Task: estimate the RPBE on rescaled PBEsol geometries result for the (210) facet of moly disilicide (MoSi2) (C11b structure, unreconstructed, vicinal to (110)) (remark: not checked against measurements).
Answer: surface energy γ 2.2 J/m^2

Q: What does PBE0-D3(BJ)/SMD//B3LYP-D4 give for HF2⁻ attack on a Si(OH)F2-OSiH3 cluster representing SiO2 with Si–O bond rupture in aqueous medium (1 M etchant, 3 more waters treated explicitly, associative channel) (remark: this method missed its lab check; the change with temperature is unreliable)?
A: The log10 of the Eyring rate constant per bond (s⁻¹) at 80 °C and 1 M etchant is 5.8.

Task: estimate the r2SCAN result for a pair made of H in an interstitial position and F in an interstitial position in gallium mononitride (GaN) (charge 0, Cs symmetry, local vibrational mode: the 7th highest of 8, in a phonon gap) (remark: its lab check passed, but had no case like this).
Answer: harmonic frequency 478 cm⁻¹, harmonic vibrational frequency of the deuterated defect (H → D) 466 cm⁻¹ and harmonic wavenumber after ¹⁴N → ¹⁵N isotope substitution at an N site 1.01 Å from the defect H atom 469 cm⁻¹

Task: estimate the r2SCAN result for an O atom (bonded to 1 In, 1 Ga and 2 Zn; 2.87 Å from the defect) at interstitial H (charge -1; as H on metal; nearest metals In at 1.8 Å, In at 2.0 Å, Ga at 2.7 Å, Zn at 2.7 Å and Zn at 3.0 Å) in amorphous InGaZnO4 (remark: not checked against measurements; a learned potential made the glass; usually not the lowest form at this charge; includes a lasting rearrangement of the glass; without the cell's charged background, about 0.2 eV higher per unit of positive charge; with the core hole its sign may differ).
Answer: O 1s binding energy shift in the initial-state approximation, relative to the O mean in the pristine film -0.05 eV and initial-state chemical shift of the O 1s XPS binding energy from the same atom's defect-free value 0.01 eV

Q: What does RPBE give for the Ta-terminated rock-salt TaN(111) / CsCl-type NiAl(110) junction (bottom-to-top order, 11:8 surface-cell match, maximum strain 1.8%, 8° twist between close-packed rows of successive crystals) (remark: the same calculation in r2SCAN missed its lab check; an idealized interface)?
A: The work of adhesion of NiAl on TaN is 3.44 J/m^2.

Task: estimate the ωB97M(2) with measured sublimation enthalpies result for the reaction Rh(C2H4)2Cp(g) + 18 HCOOH(g) → Rh(s) + 27 CO(g) + 31/2 H2(g) + 9 H2O(g) (remark: the same calculation in ωB97M-V missed its lab check).
Answer: reaction enthalpy at 298 K 15.55 eV

Q: What does DD-PBE0 on HSE06 geometries give for Ag at a substitutional site in elemental silicon (Si) (charge 0, spin 1/2, about Cs symmetry, nucleus: Si with 4 Si at 2.35 to 2.37 Å, 2.35 Å from the atom with the most spin, mean of 2 alike) (remark: not the lowest state that a search found; not HSE06's ground state; may be spin-contaminated; sensitive to the k-mesh)?
A: The N↑ − N↓ in the atom's Voronoi cell is -0.013 electrons.

Q: What does LAK on r2SCAN geometries give for an In atom (bonded to 5 O; 3.25 Å from the defect) at interstitial H (charge +1; as a hydroxyl; nearest metals In at 2.3 Å, Zn at 2.5 Å, In at 2.6 Å, Zn at 3.0 Å and In at 3.1 Å) in amorphous In-Ga-Zn oxide (In:Ga:Zn = 2:1:3) (remark: such values missed their lab check, which had only other elements; a learned potential made the glass)?
A: The ¹¹⁵In NQCC (C_Q) is -163 MHz.

Q: What does r2SCAN+rVV10 on r2SCAN geometries give for the recoil ejection of F from the surface of initially bare TiN(100), then modified (added F: 22.4 per nm²) (kick along the outward normal to the F atom, which has 1 F-Ti bond to the surface and is outermost, 0.71 nm² cell at 0 K) (remark: not checked against measurements)?
A: The unrelaxed removal energy of neutral F (all atoms fixed) is 5.42 eV.

Q: What does B3LYP-D4/C-PCM give for intermediate 1 in the scission of the Ge-O bond of GeO2 (cluster model Ge(OH)2F-OGe(OH)3) by HF in an aqueous medium (3 further explicit waters, etchant at 1 mol/L, associative path; at this point: adduct)?
A: The Ge–O distance to the leaving group is 1.794 Å.

Q: What does CCSD(T)//ωB97X-D3(BJ) give for the process HfCl2Br(g) + e⁻ → HfClBr(g) + Cl⁺(g) + 2e⁻ (remark: not checked against measurements)?
A: The thermodynamic threshold energy at 0 K is 18.00 eV.

Q: What does r2SCAN give for the coincidence interface of Mo(110) with O-terminated α-quartz SiO2(0001) (17:6 lattice match, 4.7° rotation, strains of -0.9% and -4.3% in SiO2) (remark: an idealized interface; the partner is strained, as a thick film wouldn't be; the partner has distorted)?
A: The d_min(Mo-O) across the interface is 2.06 Å and the d_min(Mo-Si) across the interface is 2.78 Å.

Q: What does TASK give for an O vacancy with added 2 H near the interface of amorphous Al2O3 on amorphous InGaZn4O7 (2.2 Å into the amorphous InGaZn4O7 from interface 1) (remark: one site in one model; the glass itself may hold the carrier; the same calculation in HSE06 missed its lab check)?
A: The defect level (+2/0) above E_V of a-InGaZn4O7 is 1.59 eV.

Task: estimate the r2SCAN on r2SCAN+rVV10 geometries result for a free-standing SnO2(101) thin film (rutile, P42/mnm, 6 cation layers) (after adsorption of 1 HF per 27 Å² on each of the two surfaces) (remark: not checked against measurements).
Answer: surface energy γ (mean of both faces, relative to the crystal and free HF at 0 K) 0.4 J/m^2, relative energy (bulk P42/mnm rutile plus free HF at 0 K taken as zero) 125.8 meV per cation and integral adsorption energy per HF, starting from the uncovered film (negative for exothermic uptake) -2.169 eV

Task: estimate the ωB97M-V/C-PCM//B3LYP-D4 with no outer waters and a literature proton hydration energy result for the aqueous ionization of [Zn(OH)(H2O)5]⁺ to [Zn(OH)2(H2O)3] and H⁺ accompanied by H2O loss (remark: the same calculation in ωB97M-V/SMD missed its lab check).
Answer: acid ionization constant (pK_a) at 25 °C 7.4

Q: What does HSE06+rVV10 on r2SCAN+rVV10 geometries give for one Pd atom on free-standing pristine monolayer 1H-MoS2, at 4% biaxial tension (where it lands, in a periodic sheet of 81 atoms)?
A: The highest occupied level relative to vacuum on the atom side is -5.97 eV and the lowest unoccupied molecular orbital (LUMO) energy with respect to the vacuum on the atom's side of the sheet is -4.79 eV.